First-principles data

Formula; Space group; System; Theory; Remark; ⁵⁷Fe Fermi contact coupling [MHz]; ⁵⁷Fe dipolar hyperfine parameter A_dip (A∥ = A_iso + 2A_dip) [MHz]
wurtzite GaN; P63mc; nearest-neighbor Fe_Ga–Al_Ga pair, charge 0, spin 5/2, about C1 symmetry, nucleus: Fe with 4 N at 1.96 to 1.97 Å, part of the defect and with the most spin; DD-PBE0 on HSE06 geometries; "transition-metal guests' couplings missed their lab check; the orbital term is left out, and may be large"; -14.6; 0.05